First-principles data

MgZn2STeSe (space group C2) by HSE06 → calculated lowest direct bandgap 2.454 eV